{"compound": "vacancy-ordered double perovskite Cs2SnI6(111) slab", "system": "t_film = 20.9 Å", "method": "PBE+D3", "remark": "doubtful: it includes the strain energy of another functional's geometry", "surface energy [J m-2]": 0.15}
{"compound": "LaCuOSe(100) slab", "space_group": "P4/nmm", "system": "t_film = 4.0 Å", "method": "PBEsol", "surface energy [J m-2]": 0.74}
{"compound": "bcc K(001) slab", "system": "t_film = 10.4 Å", "method": "WC", "remark": "doubtful: it includes the strain energy of another functional's geometry", "surface energy [J m-2]": 0.13, "expt.": "K (Im-3m): mean surface energy = 0.12 J/m²"}
{"compound": "HfZrSi2(010) slab", "space_group": "Pmc2_1", "system": "t_film = 5.2 Å", "method": "PBE", "remark": "doubtful: it includes the strain energy of another functional's geometry", "surface energy [J m-2]": 2.29}
{"compound": "δ-HfN(110) slab", "system": "t_film = 4.8 Å", "method": "LDA", "remark": "doubtful: it includes the strain energy of another functional's geometry", "surface energy [J m-2]": 3.51}
{"compound": "beta-Pt2Si(10-10) slab", "system": "t_film = 22.5 Å", "method": "PET-OMAD-S (machine-learned potential)", "surface energy [J m-2]": 1.74}
{"compound": "RuO2", "space_group": "P42/mnm", "system": "(001) surface, 20.1 Å film", "method": "PBEsol", "surface energy [J m-2]": 1.97}
{"compound": "wurtzite GaAs", "space_group": "P63mc", "system": "(11-20) surface, 10.0 Å film", "method": "PBE+D3", "remark": "doubtful: it includes the strain energy of another functional's geometry", "surface energy [J m-2]": 0.69, "expt.": "GaAs (zinc-blende, F-43m): surface energy = 0.86 J/m² ((110) face)"}
{"compound": "NiSi(010) slab", "space_group": "Pmmn", "system": "t_film = 8.2 Å", "method": "PBEsol", "surface energy [J m-2]": 1.91}
{"compound": "wurtzite GaSb(11-20) slab", "system": "t_film = 6.5 Å", "method": "SevenNet-l3i5 (machine-learned potential)", "surface energy [J m-2]": 0.35}
{"compound": "Al4BSb5", "space_group": "Imm2", "system": "(100) surface, 4.2 Å film", "method": "PBEsol", "surface energy [J m-2]": 0.54}
{"compound": "CdHg4S5(11-20) slab", "space_group": "R3m", "system": "t_film = 4.1 Å", "method": "PBEsol", "surface energy [J m-2]": 0.22}
{"compound": "Mn2B(101) slab", "space_group": "I4/mcm", "system": "t_film = 8.0 Å", "method": "PET-MAD-S 1.6 (machine-learned potential)", "surface energy [J m-2]": 3.86}
{"compound": "Cu(311) slab", "space_group": "Fm-3m", "system": "t_film = 10.8 Å", "method": "PET-MAD-S 1.6 (machine-learned potential)", "surface energy [J m-2]": 1.86, "expt.": "Cu (Fm-3m): mean surface energy = 1.65 J/m² (solid-vapour)"}
{"compound": "TaSi2(101) slab", "space_group": "I4/mmm", "system": "t_film = 9.1 Å", "method": "LDA", "remark": "doubtful: it includes the strain energy of another functional's geometry", "surface energy [J m-2]": 2.39}
{"compound": "FeSi-type RuSi", "space_group": "P213", "system": "(001) surface, 7.1 Å film", "method": "MACE-MPA-0 (machine-learned potential)", "surface energy [J m-2]": 2.06}
{"compound": "V2RuCoGe2(100) slab", "space_group": "Pmn2_1", "system": "t_film = 9.4 Å", "method": "PBEsol", "surface energy [J m-2]": 2.07}
{"compound": "Au5Ag(100) slab", "space_group": "C2/m", "system": "t_film = 21.5 Å", "method": "PBE", "surface energy [J m-2]": 0.68}
{"compound": "wurtzite InN(11-20) slab", "space_group": "P6_3mc", "system": "t_film = 7.2 Å", "method": "PBE", "surface energy [J m-2]": 1.25}
{"compound": "PdNiGe2(100) slab", "space_group": "Pmn2_1", "system": "t_film = 5.3 Å", "method": "r2SCAN", "remark": "doubtful: it includes the strain energy of another functional's geometry", "surface energy [J m-2]": 1.30}
{"compound": "Sc2YN3", "space_group": "I4/mmm", "system": "(110) surface, 4.6 Å film", "method": "PBEsol", "surface energy [J m-2]": 1.12}
{"compound": "yellow-phase CsPbI3(010) slab", "system": "t_film = 9.5 Å", "method": "MACE-MPA-0 (machine-learned potential)", "surface energy [J m-2]": 0.12}
{"compound": "wurtzite AlSb(10-10) slab", "system": "t_film = 11.3 Å", "method": "PBEsol", "surface energy [J m-2]": 0.55}
{"compound": "In2CuIrSn2(11-20) slab", "space_group": "R-3m", "system": "t_film = 4.5 Å", "method": "PBE", "remark": "doubtful: it includes the strain energy of another functional's geometry", "surface energy [J m-2]": 0.67}